DFT results

[r2SCAN+rVV10] CdCs2O4Si (Pca2_1): crystallographic density D_x = 5.34 g/cm^3, formation energy with respect to competing phases = 14 meV per atom, cohesive energy per atom = 4.62 eV atom⁻¹